gas-phase dissociation ZnEt2(NH3)⁺ → ZnEt(NH3)⁺ + C2H5 by ωB97M-V//ωB97X-D3(BJ) (remark: not checked against measurements) => dissociation energy D_0 0.60 eV
free-standing α-Al₂O₃ in the corundum structure (R3̄c, (101̄0) slab, thickness = 8 cation layers), indexed on a 4.8 × 4.8 × 13.0 Å cell, 2×1 cell, bare, doped with 1 Y for Al per 123 Å² cell, dopants in the outermost cation layer by r2SCAN+rVV10 (remark: not checked against measurements) => average effective coordination number of Y 3.5, mean Y bond distance 2.141 Å, mean Y Bader charge 2.21 e, mean bond-vector change far from the dopant atoms 0.01 Å
hydroxylated monoclinic HfO₂(1̄11) with terminal and bridging OH densities of 2.3 and 2.3 nm⁻² respectively, band of the O-C stretch of CH3 bonded to O (mixed with the rock of CH3 bonded to O; the higher in wavenumber of 2 such; one mode per cell) at the reacting site after the step O-H* + Hf(OMe)4 → O-Hf(OMe)3* + MeOH, 1.3 nm² per periodic cell by PBEsol (remark: the product may have lower forms) => mean length of the bonds involved in the stretch 1.391 Å
amorphous multicomponent oxide with In, Ga and Zn cations in a mole ratio of 2:3:1, In atom (bonded to 6 O; 3.57 Å from the defect) at an O vacancy holding one H (charge +1; as H on metal; the missing O was bonded to 1 In and 2 Ga; nearest metals Ga at 2.0 Å, In at 2.0 Å, Ga at 2.4 Å, Ga at 3.5 Å and Zn at 3.5 Å) by LAK on r2SCAN geometries (remark: such values missed their lab check, which had only other elements; a learned potential made the glass; the sign means little, as η is near 1) => QCC C_Q for In-115 -113 MHz
β-ZrF4(100), reaction Zr* + 4 F* + 3 HI(g) → Zr vacancy + ZrFI3(g) + 3 HF(g) at a top Zr atom (originally bonded to 6 F), 1.54 nm² cell by r2SCAN+rVV10 (remark: this method missed its lab check on which materials etch) => overall energy of reaction per atom etched 4.33 eV
reaction CoO(OH)₂(g) + e⁻ → Co(OH)₂⁺(g) + O(g) + 2e⁻ by r2SCAN-D4//ωB97X-D3(BJ) (remark: not checked against measurements) => thermodynamic threshold energy at 0 K 12.34 eV
amorphous In-Ga-Zn oxide (In:Ga:Zn = 1:1:2), O atom (bonded to 1 In, 1 Ga and 1 Zn; to 2 In and 1 Zn without the defect; 3.98 Å from the defect) at an O vacancy (charge 0; the missing O was bonded to 2 In and 1 Ga; nearest metals In at 2.0 Å, In at 2.4 Å, Ga at 2.6 Å, Zn at 3.1 Å and In at 3.8 Å) by r2SCAN (remark: such values missed their lab check; a learned potential made the glass) => ¹⁷O quadrupole coupling C_Q (eQV_zz/h) 4.49 MHz, EFG tensor asymmetry 0.75
the aqueous cleavage of the Ge-Si bond of GeH-Si at a corner of a ten-atom cage cut from silicon and capped with H, as on a (111) face, with Si elsewhere (a cluster model of SiGe) by F⁻, 3 further explicit waters, etchant at 1 mol/L, direct path with no adduct by ωB97M-V/C-PCM//B3LYP-D4 (remark: this method missed its lab check; ωB97M-V's barriers for Ge and SiGe are far above those from measured etch rates) => ΔG‡(25 °C, largest rise from reactants or any earlier minimum) 166.8 kJ/mol, log10 k (Eyring, per bond, k in s⁻¹, 25 °C, 1 M etchant) -16.4
short-circuited Al(111)/wurtzite Al₀.₆₇Sc₀.₃₃N(0001)/Al(111) capacitor, 8 cation planes thick, ordered alloy with zigzag chains of the rarer cation, fcc Al strained to fit the film, abrupt single-domain model, with 1/3 N removed for each outermost cation at its top interface, polarized toward the top interface by r2SCAN+rVV10 (remark: not checked against measurements; an electrode reconstructed) => out-of-plane zero-field polarization of the structure at the film center, relative to the layered hexagonal phase 104.3 μC/cm², electric flux density at the center of the film 103.4 μC/cm², εzz at the film center (relative to bulk at the same in-plane lattice) -0.1 %
Cl-covered Si(001)-2×1, reaction AsH3(g) + Cl* → AsH2* + HCl(g) (exchange with a surface group; the two bonds swap partners) at a surface Si atom, 2.36 nm² cell by transition-state theory on r2SCAN+rVV10 (remark: not checked against measurements) => lg(r/s⁻¹) per vacant site for reaction from the gas phase at 400 °C and 1 Torr -5.2, lg(r/s⁻¹) per vacant site for reaction from the gas phase at 600 °C and 1 Torr -3.3, lg(r/s⁻¹) per vacant site for reaction from the gas phase at 800 °C and 1 Torr -2.1, lg(r/s⁻¹) per vacant site for reaction from the gas phase at 1000 °C and 1 Torr -1.2
Ru(0001), with a quarter layer of O in hcp hollows (2×2), reaction MoF6 → MoF5* + F*, 1.01 nm² cell, gas at 10 Pa by transition-state theory on rev-vdW-DF2//r2SCAN+rVV10 (remark: this method missed its lab check on sticking probabilities) => Arrhenius parameter Ea for the rate constant from the adsorbed state at 250 °C 0.04 eV, log10 of the rate constant from the adsorbed state in s⁻¹ at 250 °C 12.0, log10 of forward reaction events per site per second at 250 °C, disregarding the reverse reaction 4.1
the reaction BOC(CH3)(CHC(CH3)(O))* → acac* + B* on Cu(111), acac: acetylacetonate by r2SCAN+rVV10//rev-vdW-DF2 (remark: the same calculation in rev-vdW-DF2 missed its lab check) => forward activation barrier from the adsorbed reactant 1.87 eV
Cu(hfac)2 adsorbed on Al-terminated θ-CuAl2(001) precovered with 0.5 hfac per nm², 1.83 nm² cell, hfac: hexafluoroacetylacetonate by rev-vdW-DF2 (remark: an adsorbed state may be short-lived; it may split as it lands) => q_ads (Bader) -4.97 e, work function change upon adsorption, ΔΦ 0.12 eV, wavenumber of the stiffest harmonic adsorbate mode 3099 cm-1
the gas-phase silylation Ti(CH3)Cl3 + SiH4 → Ti(SiH3)Cl3 + CH4 by ωB97X-D3(BJ) => R_Ti–C (reacting bond in reactant 1) 2.01 Å, Ti-C Mayer BO (reacting bond, reactant 1) 1.20, Ti partial charge in the first reactant (Hirshfeld scheme) 0.45 e, internuclear distance of the reacting H–Si bond in the second reactant 1.48 Å, Mayer bond order of the reacting H-Si bond in the second reactant 0.96
gaseous TiCl3(NCO), name: trichloro(isocyanato)titanium by ωB97X-D3(BJ) => Ti–Cl interatomic distance (central atom to ligand) 2.163 Å, Ti–N distance 1.847 Å, chlorine–titanium–chlorine angle 110 degrees, angle between the Ti–Cl and Ti–N bonds 109 degrees
wurtzite Al₀.₆₇Sc₀.₃₃N with Zn on 6.25% of the cation sites and compensating vacancies on 2.08% of the N sites, cell and ions relaxed to zero stress, one Al₂₉Sc₁₆Zn₃N₄₇ SQS cell, single ferroelectric domain by HSE06 (remark: not checked against measurements) => C11 289 GPa, C12 139 GPa, C13 125 GPa, C33 196 GPa, C44 93 GPa